Calculated properties

r2SCAN with HSE06 band edges predicts that Mo3Ru on top of HfO2 (remark: a learned potential made the glass; doubtful) has a hole barrier of 3.98 eV.
r2SCAN with hybrid band edges gives amorphous Al0.9La0.1O1.5 on 4H-SiC (remark: a learned potential made the glass) a hole barrier of 2.66 eV.
r2SCAN with HSE06 band edges predicts that Ir3Ni on top of SiO2 (remark: a learned potential made the glass; doubtful) has a hole barrier of 4.58 eV.
r2SCAN with hybrid band edges gives amorphous La0.5Ti0.5O1.07N0.46 on 4H-SiC (remark: a learned potential made the glass) a hole barrier of 1.08 eV.
r2SCAN+rVV10 with HSE06 band edges gives ScPt3(100) [Pm-3m] on a Pb2ZrTiO6(110) [I4mm] [perovskite (100)] substrate (remark: this method failed a lab check: a barrier's change between two metals on one substrate) a hole barrier of 2.59 eV.
r2SCAN with HSE06 band edges gives RuSc on top of Al2O3 (remark: a learned potential made the glass; doubtful) a hole barrier of 4.76 eV.
r2SCAN+rVV10 with HSE06 band edges predicts that monolayer Bi2Te3 on TaS2 (remark: this method failed a lab check: a barrier's change between two contacts, against spectra) has a hole barrier of 0.152 eV.
r2SCAN with HSE06 band edges gives Re3Ti on top of ZrO2 (remark: a learned potential made the glass; doubtful) a hole barrier of 3.88 eV.
r2SCAN with HSE06 band edges gives HfLu on top of Al2O3 (remark: a learned potential made the glass; doubtful) a hole barrier of 4.88 eV.
r2SCAN+rVV10 with HSE06 band edges predicts that monolayer Bi2Te3 on a Ti(10-10) electrode (remark: the sheet didn't stay whole; this method failed a lab check: a barrier's change between two contacts, against spectra) has a hole barrier of 1.22 eV.
r2SCAN with hybrid band edges predicts that amorphous Si0.6Sc0.4O1.8 on 4H-SiC (remark: a learned potential made the glass) has a hole barrier of 2.70 eV.
r2SCAN with HSE06 band edges predicts that LuNb on top of Al2O3 (remark: a learned potential made the glass; doubtful) has a hole barrier of 4.90 eV.